When a missing O atom near the interface of SiO2 with 4H-SiC(11-20) (4.0 Å from interface 2 in a-SiO2, coordinated by 2 Si) is calculated with TASK (remark: one site in one model; shallow levels aren't counted), the favoured charge state with the Fermi energy at the 4H-SiC VBM is 2 e and the stable charge state at the CBM of 4H-SiC is 0.00 e.